Compound & Space group & Theory & Volume [Å³ per atom] \\
\hline
ScPt$_{2}$CuO$_{6}$ & P$\bar{1}$ & DFT-r2SCAN & 11.2 \\